Simulation summary

| Formula | Space group | Case | Theory | Remark | Result | lab value |
|---|---|---|---|---|---|---|
| As1 In3 N1 Sb1 | No. 44 | carbon replacing nitrogen (C_{N}), 1-in-5 replacement | vdW-DF2 | - | electronic DOS in a window of about ±0.4 eV centered on the Fermi energy 0.248 states/eV per atom | - |
| Ba1 Cu1 Pt1 | No. 187 | neutral interstitial boron (B_{i}), 24-atom simulation cell | HSE06 | - | electronic DOS in a window of about ±0.4 eV centered on the Fermi energy 0.298 states/eV per atom | - |
| Cr1 Pt3 | No. 194 | - | HSE06 | - | electronic DOS in a window of about ±0.4 eV centered on the Fermi energy 0.618 states/eV per atom; spin polarisation of the electronic states near the Fermi level 21.30 %; maximum atom-resolved spin moment 3.468 Bohr magnetons | Cr1 Pt3 (Pm-3m): ordered moment 2.22 μB (for Cr, 300 K, ordered alloy) |
| Cu1 Ga1 Mg3 Y3 Zn1 | No. 143 | - | HISS | - | electronic DOS in a window of about ±0.4 eV centered on the Fermi energy 0.539 states/eV per atom | - |
| Mo3 Nb1 Se4 Te4 | No. 156 | indium replacing molybdenum (In_{Mo}) (next to 6 Se), 1-in-9 replacement | rVV10 | - | electronic DOS in a window of about ±0.4 eV centered on the Fermi energy 0.546 states/eV per atom | - |
| Al1 Cu1 Nb1 | No. 107 | - | HSE12s | - | electronic DOS in a window of about ±0.4 eV centered on the Fermi energy 0.297 states/eV per atom | - |
| C2 N4 Ta1 Zr5 | No. 187 | neutral vacancy on the tantalum sublattice (V_{Ta}), 48-atom simulation cell | HSE06 | - | electronic DOS in a window of about ±0.4 eV centered on the Fermi energy 0.202 states/eV per atom | - |
| Al2 Eu1 Ge2 | No. 164 | - | PBEsol+SOC | - | electronic DOS in a window of about ±0.4 eV centered on the Fermi energy 1.121 states/eV per atom; maximum atom-resolved spin moment 6.468 Bohr magnetons; magnitude of the largest atomic orbital magnetic moment 0.401 Bohr magnetons | - |
| Fe9 Ni1 Pd1 Pt1 | No. 38 | - | r2SCAN | - | electronic DOS in a window of about ±0.4 eV centered on the Fermi energy 0.841 states/eV per atom; spin polarisation of the electronic states near the Fermi level -69.35 %; maximum atom-resolved spin moment 2.930 Bohr magnetons | - |
| Ti4Fe3Pd | P4/mmm | neutral Pd vacancy, 32-atom cell | optB88-vdW | - | electronic DOS in a window of about ±0.4 eV centered on the Fermi energy 0.915 states/eV per atom; spin polarisation of the electronic states near the Fermi level 12.08 %; total magnetization of the cell 1.082 Bohr magnetons; maximum atom-resolved spin moment 0.414 Bohr magnetons | - |
| AuSnSb | F-43m | neutral Cu interstitial, 24-atom cell | LDA | - | electronic DOS in a window of about ±0.4 eV centered on the Fermi energy 0.385 states/eV per atom | - |
| Ni2 Zn3 Zr1 | No. 191 | neutral vacancy on the zirconium sublattice (V_{Zr}), 36-atom simulation cell | LDA | - | electronic DOS in a window of about ±0.4 eV centered on the Fermi energy 0.639 states/eV per atom | - |
| CaLa2Ru | C2/m | neutral H interstitial, 24-atom cell | HSE06 | - | electronic DOS in a window of about ±0.4 eV centered on the Fermi energy 0.589 states/eV per atom | - |
| Nb1 S2 Se1 Sn1 Te1 | No. 8 | - | HSE06+D3(BJ) | - | electronic DOS in a window of about ±0.4 eV centered on the Fermi energy 0.302 states/eV per atom | - |
| δ-molybdenum mononitride | No. 186 | iridium replacing molybdenum (Ir_{Mo}) (site 1 of 2), 12.5% Ir-doped | LDA | - | electronic DOS in a window of about ±0.4 eV centered on the Fermi energy 0.385 states/eV per atom | - |
| Bi2 Ge1 Te1 Y4 | No. 10 | arsenic replacing tellurium (As_{Te}), 1-in-4 replacement | PBEsol | - | electronic DOS in a window of about ±0.4 eV centered on the Fermi energy 0.256 states/eV per atom | - |
| Po1 Se3 | No. 229 | - | r²SCAN+SOC | - | electronic DOS in a window of about ±0.4 eV centered on the Fermi energy 0.557 states/eV per atom | - |
| C2 Hf3 N5 Nb4 | No. 8 | - | OFR2 | - | electronic DOS in a window of about ±0.4 eV centered on the Fermi energy 0.334 states/eV per atom | - |
| As1 Ni1 Zn1 | No. 216 | - | HSE03 | - | electronic DOS in a window of about ±0.4 eV centered on the Fermi energy 0.355 states/eV per atom | - |
| C1 Ga1 N1 Sc3 | No. 164 | hafnium replacing scandium (Hf_{Sc}) (next to 3 C), 1-in-18 replacement | r2SCAN | - | electronic DOS in a window of about ±0.4 eV centered on the Fermi energy 0.515 states/eV per atom | - |
| NiAs-type ScTe | P63/mmc | Nb substituting for Sc, 1 in 24 | r2SCAN | - | electronic DOS in a window of about ±0.4 eV centered on the Fermi energy 0.755 states/eV per atom | - |
| Hf6 Rh1 Sn2 | No. 189 | scandium replacing hafnium (Sc_{Hf}) (13-fold site), 1-in-18 replacement | N12 | - | electronic DOS in a window of about ±0.4 eV centered on the Fermi energy 0.835 states/eV per atom | - |
| Au5 Cr1 | No. 65 | neutral chromium-on-gold antisite (Cr_{Au}) (site 2 of 3), 24-atom simulation cell | PBEsol | - | electronic DOS in a window of about ±0.4 eV centered on the Fermi energy 0.524 states/eV per atom; spin polarisation of the electronic states near the Fermi level 9.71 %; total magnetization of the cell 4.117 Bohr magnetons; maximum atom-resolved spin moment 3.749 Bohr magnetons | - |
| Sr3IrN3 | P63/m | - | AM05 | - | electronic DOS in a window of about ±0.4 eV centered on the Fermi energy 0.626 states/eV per atom | - |
| TaIr | Pmma | Nb substituting for Ir (site 1 of 2), 1 in 12 | r2SCAN | - | electronic DOS in a window of about ±0.4 eV centered on the Fermi energy 0.740 states/eV per atom | - |
| Ba3 Ca1 O9 Sn2 | No. 164 | neutral vacancy on the oxygen sublattice (V_{O}) (next to 1 Ca and 1 Sn), 30-atom simulation cell | r2SCAN | - | electronic DOS in a window of about ±0.4 eV centered on the Fermi energy 0.633 states/eV per atom | - |
| Sc6BSe5 | C2/m | neutral Se interstitial, 36-atom cell | HSE06 | - | electronic DOS in a window of about ±0.4 eV centered on the Fermi energy 0.308 states/eV per atom | - |
| C8 Mo1 Si7 | No. 156 | - | HSE03 | - | electronic DOS in a window of about ±0.4 eV centered on the Fermi energy 0.091 states/eV per atom | - |
| Mo1 P2 V1 | No. 164 | neutral vacancy on the vanadium sublattice (v_{V}), 36-atom simulation cell | TASK | - | electronic DOS in a window of about ±0.4 eV centered on the Fermi energy 0.439 states/eV per atom | - |
| Fe3 Mn1 Si8 | No. 123 | arsenic replacing silicon (As_{Si}) (site 1 of 4), 6.25% As-doped | r2SCAN | doubtful: the cell isn't fully relaxed | electronic DOS in a window of about ±0.4 eV centered on the Fermi energy 0.341 states/eV per atom; spin polarisation of the electronic states near the Fermi level 29.68 %; total magnetization of the cell 1.889 Bohr magnetons; maximum atom-resolved spin moment 0.367 Bohr magnetons | - |
| Cu5 Pd2 Rh1 | No. 69 | zinc replacing rhodium (Zn_{Rh}), 1-in-4 replacement | PBEsol | - | electronic DOS in a window of about ±0.4 eV centered on the Fermi energy 0.731 states/eV per atom | - |
| C5 Ti1 Zr4 | No. 12 | - | HSE12s | - | electronic DOS in a window of about ±0.4 eV centered on the Fermi energy 0.111 states/eV per atom | - |